Calculated properties

Compound, Symmetry, Case, Theory, Remark, Result
gaseous ICl3⁺, -, "doublet, rearranged, cation of: iodine trichloride", ωB97X-D3(BJ), -, minimum interatomic separation between I and Cl 2.241 Å
gas-phase reaction In(acac) → In + acac, -, acac: acetylacetonato, a collision-limit estimate on ωB97M-V//PBE0-D3(BJ), not checked against measurements; spin-orbit coupling is treated only roughly, "log10(k∞,max/s⁻¹) at 200 °C -24.0; log10(k∞,max/s⁻¹) at 300 °C -16.8; log10(k∞,max/s⁻¹) at 400 °C -11.8"
gas-phase dissociative ionization e⁻ + AlMe2(OH2) → AlMe2 + H2O⁺ + 2 e⁻, -, -, r2SCAN-D4//ωB97X-D3(BJ), not checked against measurements, thermochemical threshold Eth(0 K) 12.92 eV
alpha-aluminum(III) oxide, "R3̄c, No. 167", "point defect Rh_Al, total spin moment of 1 μB in the -3 charge state and 0 μB in the -4 charge state", r2SCAN meta-GGA, one charge is never the lowest (negative U); an unsure charge correction; this method missed its lab check, (4-/3-) defect level above the top of the valence band 6.51 eV; (4-/3-) defect level below the bottom of the conduction band 0.65 eV
a-InGaZnO₄ functionalized with OH at 6.9 groups/nm², -, "O atom (bonded to H and C, and to Ga of the surface; donating an H bond to O) of intact adsorbed EtOH, θ = 0.86 nm⁻²", r2SCAN on r2SCAN+rVV10 geometries, "one small patch, and a learned potential made the glass; the surface is metastable, as it has a lower form", "Bader effective charge of oxygen in the ground state -1.26 e; atoms-in-molecules (AIM) charge on O with the core vacancy present and its charge counted -0.77 e; ΔN_Bader of the adsorbate (core-hole state minus ground state, overestimates charge transfer) 0.21"
amorphous indium-zinc oxide (5:1 In:Zn), -, "O atom (bonded to 3 In and 1 Zn; to 3 In without the defect; 2.71 Å from the defect) at interstitial H (charge -1; as H on metal; nearest metals In at 1.9 Å, In at 2.0 Å, In at 2.7 Å, In at 2.9 Å and In at 3.4 Å)", HSE06 on r2SCAN geometries, such values missed their lab check; a learned potential made the glass; usually not the lowest form at this charge; includes a lasting rearrangement of the glass, ¹⁷O quadrupolar coupling constant C_Q 3.58 MHz
wurtzite gallium mononitride, -, "point defect Sb_Ga, charge-state-specific ground-state geometry", HSE06 hybrid DFT, not checked against measurements, "relaxation volume in charge state 0 11.3 Å3; slope of the defect formation energy versus biaxial strain in the (001) plane (tensile positive) for charge state 0 -127 meV/%; strain derivative of the defect formation energy under uniaxial tension along [100], charge state 0 -43 meV/%"
the reaction dmpd* + O* → CH3C(CH)CHC(CH2)CH3* + OH* on Ru(0001), -, "dmpd: 2,4-dimethylpentadienyl", rev-vdW-DF2, this method missed its lab check, E_act vs. separately adsorbed reactants 1.46 eV
monoclinic hafnium(IV) oxide, "P2₁/c, No. 14", "point defect Se_O, O site with Hf coordination number 4 and average bond distance 2.20 Å, supercell moment 1 μB for charge +5, 0 μB for charge +4", DD-r2SCAN, it has rearranged away from the named sites; one charge is never the lowest (negative U); an unsure charge correction; such values missed their lab check, "vertical PL energy, conduction band electron captured by the defect at q = +5 5.16 eV"
Ga DB backed by three N atoms near the GaN(0001)/HfO₂ interface, -, "0.7 Å from the HfO₂/Ga-face GaN(0001) interface (interface 1), on the GaN side", HSE06 hybrid DFT, one site in one model; this method missed its lab check, "isotropic Ga-69 hyperfine coupling constant of the atom with the largest spin density, charge state 0 3137.4 MHz"
the reaction Al(CH3CH(CH2)CH3)3Cl* → Al(CH3CH(CH2)CH3)3* + Cl* on Al-terminated Al3Ta(110), -, -, harmonic transition-state theory on rev-vdW-DF2, this method missed its lab check on barriers, "log10 kf(200 °C) in s⁻¹ 8.0; log10 kf(300 °C) in s⁻¹ 8.9; log10 kf(400 °C) in s⁻¹ 9.6; 300 °C reverse rate constant per site at unit coverages, log10(k/s⁻¹) 10.6"
gaseous SiH2(CO), -, name: carbonyldihydridosilicon, ωB97X-D3(BJ), -, distance from the silicon centre to a ligand hydrogen atom 1.511 Å; d(Si–C) 1.896 Å; C–Si–H interatomic angle 86 degrees; hydrogen–silicon–hydrogen angle 98 degrees
gas-phase reaction MgPhCl → MgCl + Ph, -, -, a collision-limit estimate on ωB97M-V//PBE0-D3(BJ), not checked against measurements, "log10(k∞,max/s⁻¹) at 200 °C -16.2; log10(k∞,max/s⁻¹) at 300 °C -10.2; log10(k∞,max/s⁻¹) at 400 °C -6.0"
"SiH(NMe2)3 adsorbed on Ge(100)-(2×1), with one H on each dimer atom", -, "coverage 0.78 per nm², intact", HSE06-D3//r2SCAN+rVV10, not checked against measurements, E_ads (negative for stable adsorption) -0.77 eV
zinc-blende ZnS, -, "point defect Sn_Zn, total spin moment of 0 μB in the +2 charge state and 1 μB in the +1 charge state", r2SCAN meta-GGA, such energies were too low in their lab check, "vertical PL energy, conduction band electron captured by the defect at q = +2 0.95 eV; Franck-Condon photoionization energy for electron release from charge +1 2.29 eV; vertical emission energy for recombination of a valence band hole with the defect in charge state +1 0.42 eV; E_opt (vertical), hole photoionization to the valence band from charge +2 1.76 eV"
the reaction HCl* → Cl* + H* on Si-terminated tetragonal MoSi2(112) precovered with 14.5 O per nm², -, 1.24 nm² cell, optB88-vdW//rev-vdW-DF2, "the same calculation in rev-vdW-DF2 missed its lab check on clean surfaces' barriers; the layer has a lower arrangement that the search missed; the surface itself rearranges; the layer rearranges into a higher form than its reference, and a lower one may exist; may include a further rebuilding of the surface", "TS energy vs. gas-phase reactant 0.16 eV; transition-state destabilisation relative to the clean surface, both energies referenced to the gas (positive = less stable) 0.21 eV"